First-principles data

a Ge dangling bond with two Ge and one Si back-bond near the SiO2/Si0.25Ge0.75(001) interface, the Si0.25Ge0.75 relaxed (0.5 Å into the Si0.25Ge0.75 from interface 2, total charge +1, reaction: Ge-H + H on an anion → bare Ge + H2) was studied in HSE06 (remark: one path at one site in one model; this method missed its lab check), where its energy of the initial state relative to the neutral dangling bond alone, H2 in the gas and a hole at the valence edge of Si0.25Ge0.75 equals 0.22 eV, its energy of the transition state relative to the neutral dangling bond alone, H2 in the gas and a hole at the valence edge of Si0.25Ge0.75 equals 0.87 eV and its energy of the final state relative to the neutral dangling bond alone, H2 in the gas and a hole at the valence edge of Si0.25Ge0.75 equals 0.49 eV.